the study of adsorption in HSE06 (starting from r2SCAN's structures) gives a (110) slab of AgZnGaSe3 (No. 122) (slab: large) an adsorption energy of CO by HSE06 of -0.19 eV.